First-principles data

formula & symmetry & case & functional & work of adhesion to Ru(0001) by a learned potential, on a structure that it relaxed and DFT didn't [J/m²] & wetting ratio with Ru(0001) by a learned potential, on a structure that it relaxed and DFT didn't & energy of the interface with Ru(0001) by a learned potential, on a structure that it relaxed and DFT didn't [J/m²] \\
\hline
CaYNi & Cmcm & partner: Ru(0001), face: (1 0 0) & a learned potential, on a structure that it relaxed and DFT didn't & 2.74 & 0.42 & 1.55 \\